At the r²SCAN with HSE06 band edges level, a Mg atom occupying a Cu lattice site in AgCuGa<sub>2</sub>O<sub>4</sub> (P-6m2) (at the defect's most favorable μ limit) shows an E<sub>form</sub> (E<sub>F</sub> at midgap) of 2.34 eV.
At the r²SCAN+rVV10 with HSE06 band edges level, a vacant Sn site in BaAg<sub>2</sub>SnSeS<sub>3</sub> (P1) (remark: further charges may be stable) shows a (-1/-2) double acceptor level above the valence band of 0.13 eV and a (-1/-2) double acceptor level below the conduction band of 1.08 eV.
At the r²SCAN+rVV10 level, TiS<sub>2</sub> (R-3m) shows a monolayer electron affinity χ of 5.79 eV, a vertical distance between the top and bottom atoms of a layer of 2.81 Å, a strain ε of the layer when freed from the bulk of 0.0 %, a stacking period per layer in the parent crystal of 5.94 Å and a minimum interlayer atom–atom distance of 3.70 Å.
At the r²SCAN with HSE06 band edges level, the O self-interstitial in BiScO<sub>4</sub> (Cmmm) (in equilibrium with the host's decomposition products) shows an E<sub>form</sub> (E<sub>F</sub> at midgap) of 1.77 eV.
At the r²SCAN level, a (111)-oriented surface of ordered CoGa<sub>0.5</sub>Al<sub>0.5</sub> (Fm-3m) (outermost layer Ga, subsurface Co) shows a vacuum work function of 5.0 eV.
At the r²SCAN+rVV10 level, a (110)-oriented surface of Rb<sub>2</sub>CdCl<sub>4</sub> (I4/mmm) (outermost layer a half layer of Cl, subsurface Rb<sub>2</sub>CdCl<sub>2</sub>) shows a surface energy γ of 0.3 J/m².
At the r²SCAN level, a random alloy of Sc0.733Zr0.267Si (Cmcm) shows a ΔE<sub>mix</sub> of 7.2 meV/atom, an alloy interaction parameter of 0.074 eV per shared site, a calculated density of 3.95 g/cm3 and a V/V<sub>Vegard</sub> − 1 of -0.1 %.
At the r²SCAN+U level, ZnNiP<sub>4</sub>O<sub>12</sub> (C2/c) shows a closest P–O contact distance of 1.47 Å, a closest Zn–O contact distance of 2.00 Å and a closest Ni–O contact distance of 2.01 Å.
According to r²SCAN, a random alloy of CaRu0.75Rh0.25O3 (Pnma) has an enthalpy of formation of -2.0 eV/atom.
At the r²SCAN+U level, the (103) surface of Mg2NiO3 (Immm) (ending in Mg2NiO3 over Mg2NiO3, from the bulk band edges) shows an electron affinity (EA) of 1.0 eV.
According to r²SCAN, the (0001) surface of In6SbO12 (R-3) (ending in 3 O over 3 O and 3 In) has a perpendicular relaxation of the outermost oxygen atoms away from the slab's central plane of 0.00 Å.
At the r²SCAN level, a (10-2)-oriented surface of CuNb<sub>3</sub>O<sub>8</sub> (P2<sub>1</sub>/c) (outermost layer O, subsurface CuO) shows a mean of the two principal surface stresses (tension positive) of -2.3 N/m.